DFT results

orthorhombic Ru6In5Sn in Cmmm, no. 65, -2% biaxial strain in the (001) plane
functional: MACE-MPA-0 (machine-learned potential)
energy relative to the unstrained cell: 10.20 meV/atom
mean in-plane stress, positive in tension: -4.812 GPa

Ni3Pt4Cu in P4/mmm, +2% uniaxial strain along [001]
functional: DFT (LDA)
energy relative to the unstrained cell: 2.387 meV/atom
uniaxial stress, positive in tension: 3.198 GPa

tetragonal Ta2Au3 in I4/mmm, no. 139, +2% uniaxial strain along [100], other dimensions held
functional: DFT (r2SCAN)
remark: doubtful
energy relative to the unstrained cell: 6.550 meV/atom

orthorhombic NiAgCu6 in Pmm2, no. 25, +2% biaxial strain in the (010) plane
functional: MACE-MPA-0 (machine-learned potential)
energy relative to the unstrained cell: 7.366 meV/atom
mean in-plane stress, positive in tension: 4.389 GPa

tetragonal Cs2AgCuBr6 in I4/mmm, no. 139, +3% biaxial strain in the (001) plane, other dimensions held
functional: PET-MAD-S 1.6+D3(BJ) (machine-learned potential)
energy relative to the unstrained cell: 9.250 meV/atom
mean in-plane stress, positive in tension: 1.391 GPa

orthorhombic CuNi2AuIn2 in Cmmm, no. 65, +3% uniaxial strain along [001], other dimensions held
functional: PET-OMAD-S (machine-learned potential)
energy relative to the unstrained cell: 8.744 meV/atom
uniaxial stress, positive in tension: 5.346 GPa

hexagonal La2NiCuGe2 in P-6m2, no. 187, +2% biaxial strain in the (0001) plane, other dimensions held
functional: MACE-MPA-0 (machine-learned potential)
energy relative to the unstrained cell: 8.914 meV/atom
mean in-plane stress, positive in tension: 3.102 GPa

tetragonal Ba2Ga3Al4Ge in P-4m2, no. 115, +4.5% biaxial strain in the (001) plane
functional: HSE03
remark: doubtful
energy relative to the unstrained cell: 28.36 meV/atom